Simulation summary

We ran r2SCAN+rVV10 on the (101) MgBe₂Te₃ surface (Cc, No. 9) and found that its surface energy σ is 0.48 J m⁻².
We ran DFT-r2SCAN on the (112) surface of Fe7Ni5 (P4/mmm) and found that its surface energy σ is 2.47 J m⁻².
When the (112) Sc₄NiRh surface (I422, No. 97) is calculated with DFT-r2SCAN, the surface energy σ is 1.49 J m⁻².
When the (110) surface of Tm3PbC (Pm-3m) is calculated with DFT-r2SCAN, the surface energy σ is 1.37 J m⁻².
We ran DFT-r2SCAN on the (010) Ta₆O surface (C2/m, No. 12) and found that its surface energy σ is 2.32 J m⁻².
When the (110) Pr₁₂Ni₆Zn surface (Im3̄, No. 204) (without spin polarization) is calculated with DFT-r2SCAN, the surface energy σ is 0.92 J m⁻².
When the (01-1) surface of Ta3Ni7 (P-1) (no spin) is calculated with r2SCAN+rVV10, the surface energy σ is 2.91 J m⁻².
When the (041) Ca₅Al₂Sb₆ surface (Pbam, No. 55) is calculated with r2SCAN+rVV10, the surface energy σ is 0.72 J m⁻².